{"compound": "gaseous SiH2FI⁺", "system": "doublet, cation of: fluoroiodosilane", "method": "ωB97X-D3(BJ)", "θ(H–Si–I) [degrees]": 100}